First-principles data

(101)-oriented alpha-cristobalite SiO2 with 4.9 Q3 Si-OH surface sites per nm², band of the antisymmetric C-H stretch of CH3 bonded to O (6 modes per cell) at the reacting site after the step O-H* + Hf(OMe)4 → O-Hf(OMe)3* + MeOH, 1.6 nm² cell
functional: r2SCAN+rVV10
remark: such values missed their lab check in r2SCAN+rVV10; the product may have lower forms
harmonic wavenumber (intensity-weighted mean): 3058 cm-1
anharmonic wavenumber (Morse estimate): 2925 cm-1
harmonic wavenumber with D in place of H: 2269 cm-1

monoclinic HfO2, silicon-on-hafnium substitution (SiHf), charge -1, spin 1/2, about C1 symmetry, nucleus: O with 3 Hf at 2.05 to 2.15 Å, 2.74 Å from the atom with the most spin
functional: r2SCAN on HSE06 geometries
remark: in a test radical the isotropic part was over 25% off the all-electron value
isotropic ¹⁷O hyperfine coupling a: -32.2 MHz
axial ¹⁷O hyperfine coupling b (A∥ = a + 2b): -2.95 MHz

bare, unpassivated (110) RuAl, surface Ru atom (bonded to 6 Al and 4 Ru, and to Cl of the adsorbate; level with the adsorbate-free surface's top heavy atom; one of 4 alike) beside reacted PCl3 (split into P (on Al and Ru) and 3 × Cl (on Al and Ru)), coverage 1.00 per nm²
functional: RPBE ΔSCF on r2SCAN+rVV10 geometries
remark: its lab check passed, but had no case like this; other products may be lower
core-level Ru 3d5/2 binding-energy shift (relative to the substrate's own line): -0.02 eV

SiClF adsorbate on PtSi(011) with Si termination, indexed with axes b < a < c
functional: rev-vdW-DF2
shortest bond from adsorbate Si to surface Si: 2.45 Å
shortest bond from adsorbate Si to surface Pt: 2.45 Å
F-Si bond length within the adsorbate: 1.62 Å
Si-Cl bond length within the adsorbate: 2.08 Å

Ti2N (space group P42/mnm), oxygen interstitial (O_i), under 1 bar each of H2O and H2, if no compound forms
functional: r2SCAN
remark: not checked against measurements; beyond the dilute limit, so only a formal value
log10 of the solubility in O atoms per host atom (100 °C): 24.9
log10 of the solubility in O atoms per host atom (400 °C): 12.9
log10 of the solubility in O atoms per host atom (800 °C): 7.4

conversion of adsorbed CH2CHC and adsorbed oxygen into adsorbed CHCHC and adsorbed OH on Ir(111)
functional: rev-vdW-DF2
remark: this method missed its lab check
activation barrier from the separately adsorbed reactants: 1.38 eV

gaseous SnBrI3, name: bromotriiodotin
functional: ωB97X-D3(BJ)
Hirshfeld charge on the Sn atom: 0.33 e
Hirshfeld charge on the Br atom: -0.14 e
Hirshfeld charge on each I atom: -0.07 e

gaseous Mo(NtBu)(NMe2)⁻, triplet, anion of: (tert-butylimido)(dimethylamido)molybdenum
functional: ωB97X-D3(BJ)
shortest Mo-N distance (center to ligand): 1.746 Å
longest Mo-N distance (center to ligand): 2.021 Å
N-Mo-N angle: 148 degrees

amorphous In-Ga-Zn oxide (In:Ga:Zn = 3:1:1), O atom (bonded to 3 In and 1 Ga; 2.80 Å from the defect) at interstitial H (charge -1; as H on metal; nearest metals Zn at 1.7 Å, In at 1.9 Å, In at 3.0 Å, In at 3.3 Å and Ga at 3.4 Å)
functional: r2SCAN
remark: not checked against measurements; a learned potential made the glass; usually not the lowest form at this charge; without the cell's charged background, about 0.2 eV higher per unit of positive charge; with the core hole its sign may differ
initial-state O 1s binding-energy shift (relative to its element's mean in the defect-free film): 1.04 eV
initial-state O 1s binding-energy shift (relative to the same atom without the defect): 0.27 eV

the reaction MoO2Br* → MoOBr* + O* on Si-terminated hexagonal MoSi2(10-11)
functional: harmonic transition-state theory on optB88-vdW//rev-vdW-DF2
remark: the same calculation in rev-vdW-DF2 missed its lab check on barriers; no saddle, as the path falls straight to the products
log10 of the forward rate constant in s⁻¹ (200 °C): 3.7
log10 of the forward rate constant in s⁻¹ (300 °C): 5.2
log10 of the forward rate constant in s⁻¹ (400 °C): 6.3
log10 of the backward rate constant in s⁻¹ (300 °C, per site at unit coverages): 4.8

CHNC* on Co/Si-terminated CoSi(100)
functional: rev-vdW-DF2
shortest bond from adsorbate C to surface Co: 1.81 Å
shortest bond from adsorbate C to surface Si: 1.90 Å
longest C-N bond length within the adsorbate: 1.40 Å
C-H bond length within the adsorbate: 1.10 Å

Si2H6 on an a-Si3N4 slab with 4.3 NH2 and 4.3 NH per nm², coverage 0.86 per nm², intact
functional: r2SCAN+rVV10
remark: one small patch, and a learned potential made the glass; the surface is metastable, as it has a lower form
vacuum level shift on adsorption: 0.22 eV

perovskite SrHfO3, (001) film at -3% biaxial strain, space group I4/mcm, pseudocubic axes a ≤ b
functional: PBEsol on r2SCAN+rVV10 geometries
remark: not checked against measurements
mean Born effective charge of O along a: -2.72 e
mean Born effective charge of O along b: -2.72 e
mean Born effective charge of O along c: -2.78 e

shorted KNbO3-based FeCAP (P4mm phase, (001) orientation) with Pd(001) electrodes, 17 cation planes thick, ending in KO, fcc Pd strained to fit the film, abrupt single-domain model
functional: TASK on r2SCAN+rVV10 geometries
remark: the same calculation in HSE06 missed its lab check
electron barrier (interface that the polarization points away from): 1.85 eV
electron barrier (interface that the polarization points toward): 0.99 eV
hole barrier (interface that the polarization points away from): 0.59 eV
hole barrier (interface that the polarization points toward): 1.45 eV

rutile TiO2 supercell (8 formula units) with 1 Er substituting for Ti and 1 F for O, lowest arrangement found, stress-free, space group Cm, the ideal rutile cell's axes a ≤ b, single domain at 0 K and fixed strain
functional: LDA
remark: the same calculation in r2SCAN+rVV10 missed its lab check; a very soft mode makes the permittivity uncertain along one axis; the cell is polar, so this may be a frozen ferroelectric's response; undoped rutile TiO2 comes out much too soft
mean static permittivity: 115
static permittivity along a: 135
static permittivity along b: 135
static permittivity along c: 73.3

amorphous In-Ga-Zn-O (In:Ga:Zn = 5:1:6), In atom (bonded to 6 O at 2.15 to 2.32 Å), defect-free, quenched sample 1
functional: HSE06 on r2SCAN geometries
remark: such values missed their lab check, which had only other elements; a learned potential made the glass
quadrupole coupling C_Q of ¹¹⁵In: 113 MHz

van der Waals heterostructure of monolayer InSe on polar monolayer Ga2Te3 (α-In2Se3 structure), 1×1 on 1×1 cells, the polar layer strained to fit, the polar layer's dipole away from InSe, which lies on its sixfold side
functional: rev-vdW-DF2 with spin-orbit coupling
remark: not checked against measurements; rough, as the gap is nearly or fully closed
valence band maximum relative to the vacuum above (at Γ): -5.010 eV
share of the valence band maximum on layer 1 from the bottom: 100 %
share of the valence band maximum on layer 2 from the bottom: 0.00 %
conduction band minimum relative to the vacuum above (at 0.96 of the way from Γ to M): -5.092 eV
share of the conduction band minimum on layer 1 from the bottom: 94 %
share of the conduction band minimum on layer 2 from the bottom: 6 %

β-Ga2O3, pair made of a carbon-on-oxygen substitution and the hydrogen interstitial (C_O–H_i), charge -1, at a 3-fold site of O, Cs symmetry, local vibrational mode: the 2nd highest of 4, a bend or wag of H across its bond to C
functional: PBEsol at r2SCAN's lattice
harmonic wavenumber: 898 cm-1

gas-phase dissociation RhCp(C2Me2)(CO) → RhCp(C2Me2) + CO, C2Me2: 2-butyne
functional: B2GP-PLYP-D3(BJ)//ωB97X-D3(BJ)
remark: not checked against measurements
bond dissociation energy at 0 K: 1.38 eV

low-density amorphous InGaZnO4 (4.75 g/cm³), O atom (bonded to 1 In, 1 Ga and 1 Zn; 2.79 Å from the defect) at an O vacancy holding one H (charge +1; as H on metal; the missing O was bonded to 2 In and 1 Ga; nearest metals Ga at 1.8 Å, In at 2.3 Å, In at 2.7 Å, Zn at 3.2 Å and In at 3.5 Å)
functional: HSE06 on r2SCAN geometries
remark: such values missed their lab check; a learned potential made the glass
quadrupole coupling C_Q of ¹⁷O: 5.79 MHz

reaction [Mg(H2O)6]²⁺ + C2O4²⁻ ⇌ [Mg(C2O4)(H2O)4] + 2 H2O in aqueous solution, ligand, in any protonation state: oxalate
functional: r2SCAN-D4/SMD//B3LYP-D4 with 12 explicit outer waters
remark: the same calculation in ωB97M-V/SMD missed its lab check; the method's mean absolute error on like measurements is 1.9 log units
log10 of the binding constant at 25 °C: 6.7

gaseous Mo(CO)(PMe3)⁻, doublet, anion of: carbonyl(trimethylphosphine)molybdenum
functional: ωB97M-V//ωB97X-D3(BJ)
remark: a ground state's spin is unsure; spin-contaminated
electronic energy of the quartet relative to the doublet: 0.10 eV

hexagonal La2O3 (space group P-3m1), pair made of an oxygen monovacancy and the hydrogen interstitial (V_O–H_i), charge -2, spin 3/2, on the O site with 4 La at a mean 2.39 Å, about C3v symmetry, nucleus: H with 4 La at 2.33 to 2.44 Å, part of the defect, 3.63 Å from the atom with the most spin
functional: HSE06
remark: the ground state is unsure
principal ¹H hyperfine value (smallest in size): -2.42 MHz
principal ¹H hyperfine value (middle in size): -8.02 MHz
principal ¹H hyperfine value (largest in size): -8.02 MHz

CuAu-ordered AlGaAs2 (space group P-4m2), zirconium-on-gallium substitution (ZrGa), an ordered alloy
functional: DD-RSH-CAM
remark: a charge may not be stable; this method missed its lab check
lowest stable charge: -1 e